First-principles data

Crystal	Case	Theory	Remark	Result
amorphous mixed oxide of indium, gallium and zinc in the atomic proportions 1:3:6	O atom (bonded to 1 In and 2 Ga; 3.00 Å from the defect) at an O vacancy holding one H (charge -1; as H on metal; the missing O was bonded to 1 Ga and 2 Zn; nearest metals Ga at 1.5 Å, Zn at 1.7 Å, Zn at 1.8 Å, Zn at 2.7 Å and Ga at 3.3 Å)	r2SCAN	not checked against measurements; a learned potential made the glass; metals trap two of the electrons, and in HSE06 such forms are almost never as stable as charge +1; without the cell's charged background, about 0.2 eV higher per unit of positive charge; with the core hole its sign may differ	initial-state O 1s core-level shift (CLS) from the mean O binding energy in the defect-free film 0.25 eV; O 1s binding energy shift in the initial-state approximation, relative to the same atom without the defect -0.30 eV
AlN(0001) with 75% of the surface Al atoms bearing NH2 and 25% bearing NH3	reaction N-H* + MoO2(acac)2 → N-MoO(OH)(acac)2* (MoO2(acac)2 = bis(acetylacetonato)dioxomolybdenum), surface cell area 1.00 nm²	r2SCAN+rVV10	crowded by its periodic images; other bonds change too; the polar slab has an unscreened field	Bader net atomic charge of the reacting H at the saddle point 0.59 e; Bader net atomic charge of the reacting Mo at the saddle point 2.73 e; Bader net atomic charge of the reacting O at the saddle point -1.09 e
dimerized Si(100) (2×1) fully covered by OH/H pairs, one per dimer, with the OH groups in line along one side of the row	C atom (in C4F5; bonded to 2 C, and to Si of the surface) of reacted hexafluorobutadiene (split into C4F5 (on Si) and F (on Si)), coverage = 0.85/nm2	r2SCAN ΔSCF on r2SCAN+rVV10 geometries	its lab check passed, but had no case like this; other products may be lower	BE(C 1s) relative to E_vac of the surface prior to adsorption (single-line experimental calibration) 289.39 eV
bond scission of adsorbed H2O2 that gives OOH* and H* on rhodium (111)	-	rev-vdW-DF2	not checked against measurements; a bond is so stretched that an adsorbate may be little more than its pieces	ΔEr (each adsorbed species calculated separately) -0.26 eV